Simulation summary

crystal, case, method, remark, "core-level Ru 3d5/2 binding energy (from the Fermi level, calibrated to one measured line) [eV]", core-level Ru 3d5/2 binding-energy shift (relative to the substrate's own line) [eV], initial-state part of the Ru 3d5/2 shift (relative to the substrate's own line) [eV], final-state (screening) part of the Ru 3d5/2 shift (relative to the substrate's own line) [eV]
bare Ru(0001), "surface Ru atom (bonded to 9 Ru, and to Si of the adsorbate; level with the adsorbate-free surface's top heavy atom) beside reacted SiMe2Cl2 (split into C2H6ClSi (on Ru) and Cl (on Ru)), coverage 0.99 per nm²", r2SCAN ΔSCF on r2SCAN+rVV10 geometries, "its lab check passed, but had no case like this; other products may be lower", 279.61, -0.38, -0.43, 0.05